First-principles data

When ErNiO2 in R-3m is calculated with MACE-MPA-0 (machine-learned potential) (remark: not the ground state), the modulus of rigidity (Hill average) is 37.48 GPa, the Hill Young's modulus EH is 100.7 GPa, the C11 is 154.9 GPa, the C12 is 66.13 GPa, the C13 is 69.86 GPa and the C33 is 273.0 GPa.

We ran PET-OMAD-S (machine-learned potential) on BaLi2HfSe4 in I-42m and found that its modulus of rigidity (Hill average) is 7.10 GPa, its Hill Young's modulus EH is 19.87 GPa, its ν_VRH is 0.399, its longitudinal wave speed cL in a polycrystal is 2.884 km s⁻¹, its transverse elastic wave velocity in the polycrystal is 1.181 km s⁻¹ and its Debye temperature (elastic) is 133.8 K.

We ran MACE-MPA-0 (machine-learned potential) on Ta3NiO8 in Cm and found that its modulus of rigidity (Hill average) is 45.79 GPa, its Hill Young's modulus EH is 124.9 GPa, its ν_VRH is 0.364, its longitudinal wave speed cL in a polycrystal is 5.357 km s⁻¹, its transverse elastic wave velocity in the polycrystal is 2.480 km s⁻¹ and its Debye temperature (elastic) is 348.8 K.

We ran PET-OMat-S (machine-learned potential) on MgZn4SSe4 in I-4m2 and found that its modulus of rigidity (Hill average) is 24.96 GPa, its Hill Young's modulus EH is 65.07 GPa, its C11 is 95.94 GPa, its C12 is 24.63 GPa, its C13 is 44.51 GPa and its C33 is 77.63 GPa.